Simulation summary

Formula  Symmetry  Theory  Real permittivity ε′ at 633 nm  Im(ε) at 633 nm
LaNiGa₃  I-4m2, tetragonal  r²SCAN  5.1  17
SrPd2As2  P4/nmm  r²SCAN  -7.2  8.4
Au9Sn  C2/m  r²SCAN  -15  8.1
BiSn₂Te₃  Immm, orthorhombic  r²SCAN+rVV10  -24  30